HSEsol gives neutral vanadium on the iodine site (next to 1 Cd and 2 V) in a sheet of VCdI₄ (36 atoms/cell) (remark: doubtful) an electron affinity of 3.79 eV. MS0 gives CaLaNiCu (space group Amm2) (remark: doubtful: it includes the strain energy of another functional's geometry) a formation energy of -0.14 eV per atom.